DFT results

m-hafnium oxide, tungsten atom occupying a hafnium lattice site paired with an yttrium atom occupying a hafnium lattice site, charge 0, spin 1/2, about C1 symmetry, nucleus: W with 7 O at 1.92 to 2.22 Å, part of the defect and with the most spin by r²SCAN on HSE06 geometries -> N↑ − N↓ in the atom's Voronoi cell 0.738 electrons